Simulation summary

manganese molybdenum nitride (MnMoN₂) in P6̄m2, at p = 9 GPa by GGA-PBEsol => volumetric change -2.543 %
zirconium molybdenum nitride (ZrMoN₂) in P6̄m2, at p = 7.5 GPa by GGA-PBEsol => volumetric change -2.320 %
geikielite (magnesium titanate), at p = 10 GPa by GGA-PBEsol => volumetric change -5.050 %
strontium mercury cadmium germanide (Sr₄HgCdGe₂) in R3̄m, at p = 2 GPa by GGA-PBEsol => volumetric change -4.791 %